DFT results

When wurtzite ZnO:Ti with 2.08% cation-site substitution and 2.08% of cation sites vacant for charge compensation (zero stress, single Zn$_{46}$TiO$_{48}$ SQS, lowest-energy unconstrained switching path found, 48 f.u. reversed) is calculated with r2SCAN+rVV10, the V/N$_{cation}$ at the transition state is 23.89 Å^3, the c/a ratio at the saddle point is 1.599 and the calculated band gap E$_{g}$ (at the transition state) is 1.23 eV.
We ran r2SCAN+rVV10//rev-vdW-DF2 on Hf(HBr)(NH$_{2}$)Br* → Hf(NH$_{2}$)Br* + HBr* on Hf/N-terminated HfN(100) (remark: the same calculation in rev-vdW-DF2 missed its lab check; the program warned about an electronic state; freeing the products takes more than this barrier; only an estimate, as no saddle converged; a reactant or product has no intact minimum) and found that its E$_{TS}$ − E$_{IS}$, with the adsorbed reactant as initial state is 0.14 eV.